Simulation summary

According to DFT-PBEsol, La₃CaMg₂ (P4/mmm, No. 123) (remark: without LO-TO splitting) has a highest phonon wavenumber at q = 0 (without LO–TO splitting) of 209 cm^-1.
At the DFT (LDA) level, Zn₂CdHgS₃Se (Amm2, No. 38) (under biaxial strain of +2.25% in the (100) plane) (remark: without LO-TO splitting) shows a highest phonon wavenumber at q = 0 (without LO–TO splitting) of 309 cm^-1.